r2SCAN meta-GGA run on GaN (P63mc), Na on Ga's site at the threading screw (c-type) dislocation, Burgers vector [0001], line along [0001], lowest core structure found, one defect per 10.4 Å of line finished: Na nearest-neighbour distance at the dislocation core (q = +1) = 2.12 Å, Löwdin Q(Na), core site, charge state +1 = 0.84 e, m_Hirshfeld(Na) at the dislocation core, q = +1 = 0.01 μB, distance r from the core center, most stable site, charge state +1 = 1.8 Å, excess Voronoi volume of its most stable site in the clean dislocation core, for charge state +1 = 7.6 %
r2SCAN meta-GGA run on amorphous Zr2Al2O7 with one added Na atom, q = +1, average of the lowest-energy sites of the cells (remark: this method missed its lab check; a learned potential made the glass) finished: shortest Na–X distance (X = any atom) = 2.12 Å
r2SCAN meta-GGA run on an extra Na atom in amorphous Na2Si2O5, charge +1, mean over cells' lowest sites (remark: this method missed its lab check; a learned potential made the glass) finished: shortest Na–X distance (X = any atom) = 2.33 Å
r2SCAN meta-GGA run on amorphous MgAl2O4 with one added Na atom, q = +1, average of the lowest-energy sites of the cells (remark: this method missed its lab check; a learned potential made the glass) finished: shortest Na–X distance (X = any atom) = 2.25 Å
r2SCAN meta-GGA run on interstitial Na atom in OSG (SiCOH) with two methyl groups per three Si atoms, q = +1, average of the lowest-energy sites of the cells (remark: this method missed its lab check; the glass is a bond-switching model) finished: shortest Na–X distance (X = any atom) = 2.34 Å
r2SCAN meta-GGA run on SiC (P63mc), interstitial Na at the Si core of the basal 30° Shockley partial, 4H polytype, Burgers vector 1/3⟨1-100⟩, line along ⟨11-20⟩, glide plane (0001), core structure: glide set, with its core atoms paired along the line, one defect per 12.3 Å of line finished: Na nearest-neighbour distance at the dislocation core (q = +1) = 2.13 Å, Löwdin Q(Na), core site, charge state +1 = 0.81 e, distance r from the core center, most stable site, charge state +1 = 0.7 Å, excess Voronoi volume of its most stable site in the clean dislocation core, for charge state +1 = 7.5 %
r2SCAN meta-GGA run on amorphous LaAlO3 with one added Na atom, q = +1, average of the lowest-energy sites of the cells (remark: this method missed its lab check; a learned potential made the glass) finished: shortest Na–X distance (X = any atom) = 2.25 Å
r2SCAN meta-GGA run on single Na interstitial in a-C:H with 36% H content, q = +1, average of the lowest-energy sites of the cells (remark: this method missed its lab check; the glass is a bond-switching model) finished: shortest Na–X distance (X = any atom) = 2.25 Å